ordered LiTa₀.₅Nb₀.₅O₃ [R3] | CHGNet 0.3.0 (machine-learned potential) | arithmetic mean of the Voigt and Reuss shear moduli: 20.08 GPa | aggregate Young's modulus Y (VRH): 55.12 GPa | isotropic Poisson ratio (VRH): 0.373 | longitudinal wave speed c_L in a polycrystal: 4.249 km s⁻¹ | shear sound speed (polycrystalline): 1.914 km s⁻¹ | θ_D^el: 283.7 K
ordered CdSe₀.₅Te₀.₅(112̄0) surface [P3m1], 9.1 Å thick | optB88-vdW | E_vac − E_CBM: 4.29 eV
Al₂PCl₂Br [P2/m] | HSE06@PBE | calculated width of the largest electronic gap close to E_F: 2.738 eV | calculated electronic gap between occupied and empty levels: 2.738 eV
ordered InP₀.₂As₀.₈ [R3m] | r²SCAN (remark: doubtful: the gap is so narrow that the bands may be inverted) | harmonic average of the effective mass of holes over crystal directions: 0.049 m_e
In₂GaN₂As [Imm2] | LDA | D(E) averaged from about 0.2 eV below to about 0.2 eV above E_F: 0.168 states/eV per atom
trigonal tellurium(0001) surface [P3₁21], 9.9 Å thick | LDA | electron work function: 4.63 eV; vs measured: Te (A8, P3121): work function 4.73 eV (thermionic)
CsHgSb [P63/mmc] | revTPSS | calculated electronic gap between occupied and empty levels: 0.000 eV
wurtzite aluminum arsenide(101̄0) surface, 14.0 Å thick | revPBE (remark: doubtful: it includes the strain energy of another functional's geometry) | surface energy γ: 0.60 J/m2
ordered Mg₀.₅Zn₀.₅O [P4/mmm] | GW (G₀W₀@PBE) | calculated band gap: 3.51 eV; vs measured: Mg0.5Zn0.5O (alloy): band gap 4.5 eV (film)
InBi (indium bismuthide) [P4/nmm], (001) facet, 14.7 Å thick | PET-OMAD-S (machine-learned potential) | surface energy γ: 0.24 J/m2
PbBrI [R3m], two-dimensional structure, 2-layer | LDA (VWN) | calculated band gap: 2.36 eV
BiFe₂AlO₆ [R3], Sn incorporated on the Fe sublattice (Sn_Fe) (site 1 of 2), on 1 of 8 sublattice sites | r²SCAN | total spin magnetic moment of the cell: 4.042 μ_B | largest on-site spin moment: 3.979 μ_B